compound	space group	system	functional	remark	result	observed
Cr4SiS8	F-43m	-	r²SCAN	-	density 3.41 g/cm³; energy above competing phases 47 meV/atom; cohesive energy 4.18 eV/atom	-
TaCo$_2$B$_2$	C2/m, #12	-	r²SCAN	-	volume 10 Å³/atom	-
In3AlN4	Cm	-	r²SCAN+rVV10	-	bulk modulus 157 GPa	-
Zr$_2$MnFe$_3$	P6$_3$/mmc, #194	-	r²SCAN	-	largest atomic moment 3.05 μB; magnetisation 0.93 T; size of the spin polarisation at Fermi level 3 %; lead of parallel spins over the best other order 57 meV per magnetic atom	-
fcc hafnium	-	no spin	r²SCAN	-	density 13.27 g/cm³; cohesive energy 6.34 eV/atom; states at Fermi level 1.339 per eV per atom	Hf (P63/mmc): cohesive energy = 6.33 eV per atom (heat of condensation); Hf (hcp, P63/mmc): density = 13.31 g/cm³
Rb3Nb(O2)4	I-42m	-	HSEsol	-	net moment 0.0 μB/atom	-
Cu$_2$In$_2$Te$_3$S	C2, #5	-	HSE06+D3	-	volume 27 Å³/atom	-
LaPd3Se4	Pm-3n	-	r²SCAN	-	energy of formation -1.0 eV/atom	-
Zr$_3$Pt$_4$	R$\bar{3}$, #148	-	r²SCAN	-	adsorption energy of H by r2SCAN -0.63 eV	-
Ga$_2$SnTe	I$\bar{4}$2d, #122	-	HSE06+D3	-	net moment 0.0 μB/atom	-
LiCa$_4$Ag$_3$	Pmm2, #25	(001) surface plane	RPBE	relaxed again to a volume 8% larger than its try's	adsorption energy of N by RPBE -1.41 eV	-
Ti$_4$SnSe$_8$	P$\bar{3}$m1, #164	-	r²SCAN+rVV10	-	volume 24 Å³/atom	-